Calculated properties

Q: What does r²SCAN give for BaAgIn2 (R-3m)?
A: The mean Bader basin volume V_Bader of Ba is 31.9 Å^3, the mean Bader basin volume V_Bader of Ag is 27.0 Å^3 and the mean Bader basin volume V_Bader of In is 32.8 Å^3.

Task: estimate the r2SCAN + SOC result for Ba2Ge2Te5 (Pna2_1).
Answer: spin splitting of the valence band 4 meV, conduction band spin-splitting energy 0.00 meV and SOC-induced spin-splitting parameter α (conduction band) 0.19 eV Å

Task: estimate the r2SCAN shifted to the HSE06 gap result for RbLaCuO3 (C2/m).
Answer: theoretical excess of the optical onset over the energy gap 0.10 eV, threshold energy for direct absorption of 10 per micrometer 3.39 eV, absorption coefficient at 589 nm from direct transitions 0.00 per μm and ideal solar conversion efficiency of a 0.5 micron thick PV cell without phonon-assisted absorption 1.7 %

Task: estimate the HSE result for RbLaTeSe (R3m).
Answer: theoretical band-gap energy 2.40 eV

Task: estimate the r²SCAN result for ScIr2Si2 (P4/nmm).
Answer: average Sc Bader charge 1.70 e, average Ir Bader charge -2.25 e and average Si Bader charge 1.40 e

Task: estimate the r²SCAN result for CsCl-type YbPd.
Answer: crystal density 11.1 g/cc

Q: What does r2SCAN+U give for Sr2CrSnO6 (P4/mmm)?
A: The ΔE_hull is 65 meV/atom, the crystal density is 5.95 g/cc and the spin-orbit-corrected formation energy per atom is -2.550 eV per atom.

Q: What does r²SCAN give for LaIrO5 (P-1)?
A: The fractional change in magnetic moment per fractional change in volume is 0.01 and the bulk modulus −V(∂P/∂V) is 61.6 GPa.

Q: What does r²SCAN give for Y4RhAg (F-43m)?
A: The modulus of rigidity is 24.7 GPa, the modulus of elasticity is 65.3 GPa, the Poisson's ratio is 0.32, the crystal density is 6.12 g/cc, the bulk modulus −V(∂P/∂V) is 61.6 GPa and the elastic anisotropy (universal index) is 0.01.

Task: estimate the r²SCAN result for Sr3Au4Al2 (C2/m).
Answer: Re(ε) at 633 nm -6.6 and imaginary part of the dielectric function at 633 nm 14

Q: What does r²SCAN give for Rh3SiB (P2_1/m)?
A: The ε_2^inter(3 eV) is 14 and the ε_2^inter(5 eV) is 9.4.

Task: estimate the r2SCAN shifted to the HSE06 gap result for TiPdPb (F-43m).
Answer: absorption coefficient at 589 nm from direct transitions 94 per μm and ideal solar conversion efficiency of a 0.5 micron thick PV cell without phonon-assisted absorption 8.2 %